cubic InP (indium monophosphide) (F-43m, no. 216), substitutional Mn on the In site at the P-core 90° Shockley partial, Burgers vector 1/6⟨112⟩, line along ⟨110⟩, glide plane (111), core structure: glide set, with the double-period reconstruction, one defect per 16.7 Å of line
functional: HSE06 on r2SCAN geometries
remark: not checked against measurements
equilibrium charge state q at the dislocation core for E_F = E_VBM + E_g/2: -1 e
ground-state charge of the defect in bulk material away from the dislocation, E_F at the middle of the band gap: -1 e
(0/-1) transition level above the bulk valence band maximum for the defect in bulk material: 0.11 eV

extra Be atom in OSG (SiCOH) in which one quarter of the bridges are CH2, E_F − E_VBM = E_g/2
functional: r2SCAN meta-GGA
remark: not checked against measurements; the glass is a bond-switching model; no lower charge was tried
q of the most stable charge state: 0.00 e

cubic Si (elemental silicon) (Fd-3m, no. 227), Pt_Si at the perfect screw dislocation, Burgers vector 1/2⟨110⟩, line along ⟨110⟩, core structure: glide set, reconstructed with a double period, one defect per 15.4 Å of line
functional: HSE06 on r2SCAN geometries
remark: not checked against measurements
equilibrium charge state q at the dislocation core for E_F = E_VBM + E_g/2: 0.00 e
ground-state charge of the defect in bulk material away from the dislocation, E_F at the middle of the band gap: 0.00 e
(+2/+1) transition level above the bulk valence band maximum for the defect in bulk material: 0.07 eV
(+1/0) transition level above the bulk valence band maximum for the defect in bulk material: 0.35 eV
(0/-1) transition level above the bulk valence band maximum for the defect in bulk material: 0.88 eV

CdTe (F-43m), Al on Cd's site at the Te core of the 30° Shockley partial, Burgers vector 1/6⟨112⟩, line along ⟨110⟩, glide plane (111), lowest core structure found, one defect per 18.5 Å of line
functional: HSE06 on r2SCAN geometries
remark: not checked against measurements
thermodynamically stable defect charge state at the core, E_F at 57% of the band gap above the VBM: 1 e
most stable charge state in the bulk with the Fermi level 57% of the way up the gap: 1 e

Co interstitial in a-SrTiO3, E_F − E_VBM = E_g/2
functional: r2SCAN+rVV10 on r2SCAN geometries
remark: not checked against measurements; a learned potential made the glass
q of the most stable charge state: 2 e

Rh interstitial in a-SnO2, E_F − E_VBM = E_g/2
functional: HSE06 on r2SCAN geometries
remark: not checked against measurements; a learned potential made the glass; charge or spin leaves the guest in some cells; an electronic state is unsure; this method may prefer other sites
q of the most stable charge state: 3 e

Ge interstitial in a-Si4O5N2, E_F − E_VBM = E_g/2
functional: DD-PBE0 on r2SCAN geometries
remark: not checked against measurements; a learned potential made the glass; no lower charge was tried
q of the most stable charge state: 0.00 e

interstitial Y in a-C:H (36 at.% H), E_F − E_VBM = E_g/2
functional: HSE06 on r2SCAN geometries
remark: not checked against measurements; the glass is a bond-switching model; the cell was lower at charge 0, which isn't counted
q of the most stable charge state: 1 e